{"formula": "Lu₂N", "sg": "R3̄m", "xc": "HSEsol", "stiffness matrix element C13 [GPa]": 36.75, "stiffness matrix element C33 [GPa]": 196.0, "stiffness matrix element C44 [GPa]": 29.14, "ν_H": 0.285, "longitudinal wave velocity of the polycrystalline aggregate [km/s]": 3.944, "speed of sound (shear waves, polycrystal) [km/s]": 2.161}
{"formula": "barium metatantalate (BaTa₂O₆)", "sg": "P3̄1m", "xc": "DFT-PBEsol", "stiffness matrix element C13 [GPa]": 51.26, "stiffness matrix element C33 [GPa]": 93.65, "stiffness matrix element C44 [GPa]": 30.48, "ν_H": 0.324, "longitudinal wave velocity of the polycrystalline aggregate [km/s]": 4.530, "speed of sound (shear waves, polycrystal) [km/s]": 2.310}
{"formula": "InSc", "sg": "P4/mmm", "xc": "DFT-PBEsol", "stiffness matrix element C13 [GPa]": 64.44, "stiffness matrix element C33 [GPa]": 102.6, "stiffness matrix element C44 [GPa]": 61.40, "ν_H": 0.271, "longitudinal wave velocity of the polycrystalline aggregate [km/s]": 4.559, "speed of sound (shear waves, polycrystal) [km/s]": 2.555}
{"formula": "BAl₃P₃As", "sg": "P3m1", "xc": "DFT-PBEsol", "stiffness matrix element C13 [GPa]": 47.63, "stiffness matrix element C33 [GPa]": 220.4, "stiffness matrix element C44 [GPa]": 36.77, "ν_H": 0.280, "empirically predicted hardness H_V [GPa]": 6.999, "longitudinal wave velocity of the polycrystalline aggregate [km/s]": 7.267}